Computed values

Compound	Space group	System	Method	Average outward displacement of the defect's nearest neighbors [Å]	Maximum host-atom displacement [Å]
rock-salt ZrN	Fm-3m	neutral N vacancy, 32-atom cell	PBEsol	0.051	0.051
Ge3 Si1 Sn2	P3m1, trigonal	neutral tin antisite on the silicon site, 24 atoms/cell	PBEsol	0.149	0.178
Pb2 S1 Te1	R-3m, rhombohedral	neutral tellurium vacancy, 28 atoms/cell	r2SCAN	-0.115	0.146
KPd2O3 (potassium palladium oxide)	R-3m, rhombohedral	neutral potassium vacancy, 24 atoms/cell	PBEsol	0.049	0.063